First-principles data

Within PBE0@PBE, InAl3N4 (Pm) is found to have a computed smallest direct gap of 4.014 eV.